DFT results

Zn4S2TeSe (I-4), 1 + 1 superlattice | SCAN+rVV10 | hole mass (harmonic mean over directions): 0.363 m_e
monoclinic Ba<sub>2</sub>Sr<sub>2</sub>AgAuO<sub>4</sub>F<sub>2</sub> (Cm), (2,2) superlattice | r²SCAN (remark: doubtful) | hole mass (harmonic mean over directions): 6.278 m_e